Calculated properties

Compound, Space group, Functional, Calculated electronic band gap [eV]
MgZnS2, Pmn21, HSE06, 3.89
Ga7Te10, R32, HSE06, 1.59